reaction Ru(dmbd)(CO)2* → Ru(dmbd)(CO)* + CO* on Ru(10-15), dmbd: 2,3-dimethylbutadiene by rev-vdW-DF2 (remark: this method missed its lab check; a bond is so stretched that an adsorbate may be little more than its pieces; the barrier may be far too high, as the path may not begin at the reactant's lowest pose; the path may not begin at the reactant's pose) => activation barrier relative to the adsorbed reactant 0.48 eV
the reaction CCHCC* → CHC* + C2* on Mo(110) by rev-vdW-DF2 (remark: this method missed its lab check) => activation barrier relative to the adsorbed reactant 0.30 eV
formation of CF$_{3}$C(O)CC(CF$_{3}$)O* and H* from an adsorbed hfac ligand on the Ir(111) facet, hfac: hexafluoroacetylacetonate by r²SCAN+rVV10//rev-vdW-DF2 (remark: the same calculation in rev-vdW-DF2 missed its lab check) => activation barrier relative to the adsorbed reactant 0.70 eV
CF$_{3}$CO* dissociation into CF$_{3}$* and CO* on I-precovered Rh(111) (4.0 I/nm²), periodic surface cell of 1.01 square nanometres by optB88-vdW//rev-vdW-DF2 (remark: the same calculation in rev-vdW-DF2 missed its lab check on clean surfaces' barriers) => activation barrier relative to the adsorbed reactant 1.48 eV, reverse activation barrier from the separately adsorbed products 2.38 eV, ΔΔE_TS (covered − clean, each vs. gas phase) 0.17 eV